Formula	Symmetry	Functional	ΔHf [eV per atom]
tetragonal MnNi₉Si₂	P4/mmm, no. 123	r²SCAN	-0.34